crystal  space group  system  theory  remark  result
Sn2GaMn6Si3  Cmmm, #65  -  LDA  -  N(E) within ~0.4 eV of EF 1.027 states/eV per atom; spin polarisation of the electronic states near the Fermi level -37.32 %; maximum spin magnetic moment on a single atom 1.449 μ_B
SnSi3Ge6  Cm  at 8 GPa  HSE  -  lattice constant a 20.31 Å; b-axis length 3.908 Å; cell parameter along the c axis 5.534 Å; crystal density 5.017 g/cm3; average distance from each atom to its closest neighbor 2.353 Å; shortest Si–neighbor distance in the first coordination shell 2.333 Å
Mg3Hf2ZrPd6  Immm  -  r²SCAN  -  formation energy per atom -0.71 eV per atom
MoMg3As4  Pmn2_1, #31  -  GGA-PBEsol  -  average electron effective mass 1.00 m₀
WSiGe  P3_212, #153  -  GGA-PBEsol  -  lowest optical phonon frequency at Γ (imaginary shown as negative) 128.2 cm^-1
CdSr4S5  I4/mmm, #139  -  HSE  -  lowest optical phonon frequency at Γ (imaginary shown as negative) -93.72 cm^-1
GaAu3Mg4  P4/mmm, #123  -  SevenNet-l3i5 (machine-learned potential)  -  elastic modulus C44 17.81 GPa; ν_VRH 0.438
Ga5InP5Sb  P3m1, #156  +2.4% biaxial strain in the (0001) plane  GFN1-xTB (tight binding)  -  strain energy Es 11.65 meV per atom; mean in-plane stress σ∥ (positive = tensile) 3.098 GPa
Al4FeTi3  P4/mmm, #123  on the lattice of Mn3FeAl4  PET-OMat-S (machine-learned potential)  doubtful: it relaxed to a cell whose proportions differ from the given one's by over 8%; without LO-TO splitting  highest phonon wavenumber at q = 0 (without LO–TO splitting) 427 cm^-1
AlIn3NSb3  Amm2, #38  -  MS-PBEl  -  N(E) within ~0.2 eV of EF 0.237 states/eV per atom
Al3BN2P2  P3m1  -  GGA-PBEsol  -  N(E) within ~0.2 eV of EF 0.075 states/eV per atom
Pt7Ni2  P-31m  at 5 GPa  vdW-DF-cx  doubtful  spin polarisation of the electronic states near the Fermi level -38.92 %